- potassium iridium sulfide KIrS$_2$ [P$\bar{3}$m1, No. 164]: PBEsol0 elastic stiffness c33 121.6 GPa, elastic stiffness c44 34.76 GPa, isotropic Poisson ratio (VRH) 0.268, longitudinal wave speed c$_L$ in a polycrystal 4.848 km/s, shear sound speed (polycrystalline) 2.731 km/s, elastic Debye temperature θ$_D$ 335.0 K
- Zr$_3$SSe$_3$Te$_2$ [P3m1, No. 156]: rVV10 elastic stiffness c33 43.10 GPa, elastic stiffness c44 10.88 GPa, isotropic Poisson ratio (VRH) 0.250
- intermetallic Zr$_3$CuZn$_2$ [P4/mmm, No. 123]: r²SCAN elastic stiffness c33 136.0 GPa, elastic stiffness c44 53.80 GPa, Drude plasma energy ħω_p averaged over directions 3.290 eV, in-plane Drude plasma frequency 3.305 eV, Drude plasma energy ħω_p along the c axis 3.260 eV, directionally averaged resistivity–mean free path product 14.45 10⁻¹⁶ Ω m²
- TaTi2SiC4 [P3m1]: GGA-PBEsol elastic stiffness c33 236.6 GPa, elastic stiffness c44 59.70 GPa, isotropic Poisson ratio (VRH) 0.343, longitudinal wave speed c$_L$ in a polycrystal 6.846 km/s, shear sound speed (polycrystalline) 3.349 km/s, elastic Debye temperature θ$_D$ 483.1 K